Computed values

PaNI (R3̄m) by HSE06 hybrid DFT → largest sphere-integrated Pa moment magnitude 0.52 μB
calcium rhodium silicide CaRh₃Si₇ (R3̄c) by r2SCAN meta-GGA → partial DOS of Ca 3d states at E_F per eV and Ca atom 0.21, partial DOS of Rh 4d states at E_F per eV and Rh atom 0.16, partial DOS of Si 3p states at E_F per eV and Si atom 0.20
Ba₈As₃PCl₄ (R3̄m) by HSE06 hybrid DFT → calculated VBM–CBM gap 1.7 eV
scandium gallium antimonide Sc₁₀Ga₃Sb₃ (P6̄2m) by r2SCAN meta-GGA → closest Sc–Ga contact distance 2.80 Å, closest Sc–Sb contact distance 2.84 Å, nearest-neighbour spacing d(Sc–Sc) 2.86 Å
sodium silver niobium selenide Na₂AgNbSe₄ (I4̄2m) by r2SCAN meta-GGA → energy separation between the two highest valence bands 0.00 eV
VCrZn₄ intermetallic (F4̄3m) by r2SCAN meta-GGA → magnetization M 0.1 Bohr magnetons per atom
Y₂Rh₅Ge₂Bi (P4/mbm) by r2SCAN meta-GGA → maximum ρλ over the transport axes 32.3 ×10⁻¹⁶ Ω m²
strontium calcium selenide SrCa₅Se₆ (C2/m) by r2SCAN+rVV10 → calculated smallest direct gap 3.13 eV
cubic CsMgPO₄·6H₂O by r2SCAN meta-GGA → closest H–O contact distance 0.99 Å, closest P–O contact distance 1.55 Å, closest Mg–O contact distance 2.06 Å, closest Cs–O contact distance 3.57 Å
Ca3SbP (Pnma) by r2SCAN+rVV10 → bandgap pressure coefficient α_P -8.4 meV/GPa, calculated bandgap volume deformation potential α_V 0.36 eV, calculated rate of change of the minimum vertical gap with the natural logarithm of volume 0.36 eV, bulk modulus B 42.7 GPa
yttrium manganese germanide YMnGe (P4/nmm) by r2SCAN meta-GGA → closest Mn–Ge contact distance 2.62 Å, closest Y–Ge contact distance 3.01 Å
Cu₉Zn₂Ga intermetallic (P4/mmm) by r2SCAN meta-GGA → single-crystal elastic constant C11 173 GPa, single-crystal elastic constant C12 137 GPa, single-crystal elastic constant C13 137 GPa, single-crystal elastic constant C33 170 GPa, single-crystal elastic constant C44 86.3 GPa, single-crystal elastic constant C66 81.2 GPa
Mn2PtCu (I-4m2) by r2SCAN meta-GGA → single-crystal elastic constant C11 205 GPa, single-crystal elastic constant C12 134 GPa, single-crystal elastic constant C13 109 GPa, single-crystal elastic constant C33 199 GPa, single-crystal elastic constant C44 96.3 GPa, single-crystal elastic constant C66 107 GPa
Ba₆P₃Br₂Cl (P3̄m1) by r2SCAN+rVV10 → closest Ba–P contact distance 3.17 Å, closest Ba–Cl contact distance 3.37 Å, closest Ba–Br contact distance 3.49 Å
PdAu2Sb4 (C2/m) by r2SCAN meta-GGA → maximum ρλ over the transport axes 20.0 ×10⁻¹⁶ Ω m²
Ca₄Pd₂Ag intermetallic (Cm) by r2SCAN meta-GGA → maximum ρλ over the transport axes 36.4 ×10⁻¹⁶ Ω m²
calcium palladium tin antimonide Ca₂Pd₄SnSb₃ (P4̄m2) by r2SCAN meta-GGA → single-crystal elastic constant C11 104 GPa, single-crystal elastic constant C12 64.4 GPa, single-crystal elastic constant C13 79.8 GPa, single-crystal elastic constant C33 128 GPa, single-crystal elastic constant C44 13.4 GPa, single-crystal elastic constant C66 21.2 GPa
bismuth molybdenum sulfide BiMo₂S₂ (P2₁/m) by r2SCAN meta-GGA → density of states at the Fermi level with spin-orbit coupling 0.40 per eV per atom
potassium chromium uranium selenide K₂CrU₂Se₆ (C2/m) by HSE06 hybrid DFT → calculated smallest direct gap 0.56 eV
Hf₄IrBi₂ intermetallic (I4/mcm) by r2SCAN meta-GGA → nearest-neighbour spacing d(Ir–Ir) 2.66 Å, closest Hf–Ir contact distance 2.76 Å, closest Hf–Bi contact distance 3.05 Å
sodium lithium titanium oxide NaLi₃Ti₂O₆ (C2/m) by r2SCAN meta-GGA → conduction-band effective mass 2.90 mₑ
Y₃SbSe (Pnma) by r2SCAN+rVV10 → intraband plasma frequency 1.79 eV, square root of the mean-square Fermi velocity 2.51 ×10⁵ m/s, product of electrical resistivity ρ and carrier mean free path λ 40.7 ×10⁻¹⁶ Ω m², plasma frequency along the direction where it is lowest 1.23 eV, maximum plasma frequency 2.13 eV, product of bulk resistivity and mean free path (ρ_0λ) along the optimal axis 30.5 ×10⁻¹⁶ Ω m²
lead platinum plutonium oxide Pb₂PtPuO₆ (C2/m) by r2SCAN meta-GGA → m_h* (8° from c) 1.3 mₑ, effective hole mass parallel to b 2.0 mₑ, hole effective mass at 8° from the normal to the bc plane 5.5 mₑ
rubidium lithium lanthanum sulfide RbLiLa₂S₄ (Cmcm) by r2SCAN+rVV10 → occupied S 3p band center relative to the valence band maximum -1.17 eV